Calculated properties

At the r2SCAN+rVV10 level, AgHSe (Aem2) (+1% biaxial strain in the (100) plane) shows a volume of 20 Å³/atom. According to GGA-PBEsol, ordered In0.2Al0.8As0.2P0.2Sb0.6 (Cm, No. 8) has a bulk modulus of 59 GPa. At the r²SCAN level, NaLi2InP2 (P-3m1) shows a formation energy of -0.5 eV/atom. According to PBEsol+DMFT, CaLu2Ru (P4/mmm) has a largest lasting moment of a d shell in the paramagnet of 0.030 μB, a largest instantaneous moment of a d shell of 1.436 μB and a mass enhancement of the quasiparticles of 1.020. At the AM05 level, ordered Ta0.5Nb0.5GeSi (Amm2, No. 38) shows a density of states within about 0.2 eV of the Fermi level of 0.296 states/eV per atom. At the HSE level, Ba2Nb2O7 (C2/m) shows a formation energy of -3.0 eV/atom. At the r²SCAN level, LuMo5 (P4/mmm) (-1% uniaxial strain along [100]) shows a lattice constant c of 10.10 Å, a density of 10.73 g/cm³, a mean distance to the nearest neighbour of 2.744 Å, a shortest distance from Mo to its first shell of neighbours of 2.680 Å, a longest distance from Mo to its first shell of neighbours of 3.188 Å and a mean transverse strain of 0.289 %. At the HSE level, Cu2HfAs2 (P-3m1, No. 164) shows an elastic constant C33 of 183.3 GPa, an elastic constant C44 of 49.48 GPa, a Poisson's ratio (Hill average) of 0.295, a longitudinal speed of sound in a polycrystal of 4.584 km/s, a transverse speed of sound in a polycrystal of 2.472 km/s and an elastic Debye temperature of 318.4 K. At the HISS+SOC level, Sr3LaY3O9 (R3, No. 146) shows a calculated band gap of 5.8 eV. According to Stillinger-Weber (force field), Hg2Zn4S5Se (R3m, No. 160) (-1% (0001) biaxial strain) has a volume of 22 Å³/atom. At the HSE level, NiAs-type ScTe (P63/mmc) shows a volume of 25 Å³/atom. According to PET-OMAD-S (machine-learned potential), Hf2GaSb3 (P-4m2, No. 115) has a formation energy of -0.5 eV/atom.